DFT results

We ran r²SCAN on rhombohedral LuO2Tl (R-3m) and found that its density is 10.59 g/cm³, its ΔE vs. competing phases is 104 meV/atom and its cohesive energy per atom is 5.58 eV/atom. We ran r²SCAN on monoclinic BC3N3Sr2 (Cm) and found that its volume is 16.3 Å³/atom.